Computed values

compound	space group	system	method	remark	direction-averaged surface stress (tensile positive) [N/m]
InCa2	Pnma, #62	(101) slab, In termination above Ca and Ca	DFT-r2SCAN	-	0.2
CaAuAs	P63/mmc	(0001) surface, ending in half a plane of Ca over AuAs	DFT-r2SCAN	-	-0.4
FeTi2Si2	C2/m, #12	(20-1) slab, Ti termination above Si, Ti and Si	DFT-r2SCAN	-	1.2
La6SiP2Se3	C2/m, #12	(100) slab, La2PSe termination above La2SiSe	r²SCAN+rVV10	-	1.1
ScNiSr2PO3	P4/nmm, #129	(110) slab, half a layer of NiO2 termination above Sr2ScPO	DFT-r2SCAN	-	-0.3
AgPd2	I4/mmm, #139	(101) slab, Pd termination above Ag	DFT-r2SCAN	-	1.6
GaPdY2	P21/m, #11	(100) slab, Ga termination above Y	DFT-r2SCAN	-	0.7
V7Ge	I4/mmm, #139	(101) slab, half a layer of Ge termination above V	DFT-r2SCAN	-	1.6
FeTb7I12	R-3, #148	(11-20) slab, I termination above I	r²SCAN+rVV10	4f levels left out	0.0
AgCu4Ho	F-43m, #216	(100) slab, half a layer of Ag termination above 2 Cu	DFT-r2SCAN	-	0.8
Sr3CrN3	P63/m	(10-10) surface, ending in Sr over N and Sr	DFT-r2SCAN	-	1.1
BaGe2F6	C2/c, #15	(11-1) slab, F termination above F (out of GeF), Ge (out of GeF) and F	DFT-r2SCAN	-	0.3
NiPS	P213	(110) surface, ending in S over Ni2PS	DFT-r2SCAN	-	1.2
Ag2AlF6	P21/c	(010) surface, ending in half a plane of F over F, F, Ag, Al, Ag, F, F, 2 F and F	DFT-r2SCAN	-	-0.2
GeAs2Se4	R-3m	(10-17) surface, ending in half a plane of GeAs2Se2 over Se	r²SCAN+rVV10	-	-0.1
Ba8NiPdAu2	P2/m	(10-1) surface, ending in 2 Ba over 2 Ba and NiPdAu2	DFT-r2SCAN	-	0.2
CrNb3S6	P6322	(10-10) surface, ending in half a plane of Nb2S4 over CrNb2S4	DFT-r2SCAN	-	0.1
Pd2V	Immm, #71	(001) slab, Pd termination above V	DFT-r2SCAN	-	2.6
Co3ZnGa2	P4/mmm	(100) surface, ending in half a plane of ZnGa2 over 3 Co	DFT-r2SCAN	-	2.1
fluorite-type CoSi2	Fm-3m, #225	(111) slab, Si termination above Co	DFT-r2SCAN	-	0.7
Ba3SiO5	I4/mcm, #140	(112) slab, half a layer of Ba termination above O	DFT-r2SCAN	-	0.0
MgRhTeO6	P-31c	(10-12) surface, ending in 2 O over 2 O and RhTe	DFT-r2SCAN	-	1.3
chalcopyrite SnMgAs2	I-42d, #122	(110) slab, SnMgAs2 termination above SnMgAs2	r²SCAN+rVV10	-	0.5
ordered CaSe0.8S0.2	Immm, #71	(001) slab, half a layer of CaS termination above CaSe	r²SCAN+rVV10	-	0.4
CaTaO2N	Pmc21	(110) surface, ending in O (out of Ca2ON) over Ta, ON, Ca2N (out of Ca2ON) and O	DFT-r2SCAN	-	-0.4
RhBiGeO6	P-31c, #163	(10-10) slab, Ge (out of RhGe) termination above half a layer of O, half a layer of O, Rh (out of RhGe) and Bi2O4	DFT-r2SCAN	-	0.0
ordered Mg0.25Hg0.5Cd0.25Se	I-42m, #121	(001) slab, half a layer of Hg termination above 2 Se	r²SCAN+rVV10	-	0.2
ZnDyCsSe3	Cmcm, #63	(010) slab, Cs termination above 2 Se	r²SCAN+rVV10	-	-0.2
CuDySi	P63/mmc, #194	(10-12) slab, CuSi termination above 2 Dy	DFT-r2SCAN	-	1.6
ZnPd3Sc4	P4/mmm, #123	(104) slab, ZnPd3Sc4 termination above ZnPd3Sc4	DFT-r2SCAN	-	1.6
Ag6SiF12	R-3	(10-11) surface, ending in F over Ag, F and Ag	DFT-r2SCAN	-	-0.1
Sr3Ga2P4	C2/c	(101) surface, ending in Ga over P	DFT-r2SCAN	-	0.4